Calculated properties

Compound & Symmetry & Case & Method & Remark & Most negative thermodynamically stable charge state [e] \\
\hline
orthorhombic Hf1 O2 & Pca2$_{1}$ & (Y$_\text{Hf}$ + Ta$_\text{Hf}$) complex & HSE06 & some electrons of Ta_Hf–Y_Hf(-6) may be the host's own; Ta_Hf–Y_Hf(-6) may not be converged; shallow levels aren't counted & -6 \\
HfZrO4 & Pc & La on Zr's site, an ordered alloy & HSE06 & shallow levels aren't counted & -1 \\
alpha-Al$_{2}$O$_{3}$ & - & (Y$_\text{Al}$ + N$_\text{O}$) complex & HSE06 & shallow levels aren't counted & -1 \\
monoclinic ZrO$_{2}$ & P2$_{1}$/c & (N$_\text{O}$ + Cl$_\text{O}$) complex & HSE06 & shallow levels aren't counted & -1 \\
β-Si$_{3}$N$_{4}$ & - & (O$_\text{N}$ + O$_\text{N}$) complex & HSE06 & some electrons of O_N–O_N(-3) may be the host's own; shallow levels aren't counted & -3 \\